{"compound": "NiSi (010) surface", "space_group": "Pmmn", "system": "4.9 Å thick", "method": "DFT (PBEsol)", "surface energy [J/m²]": 1.95}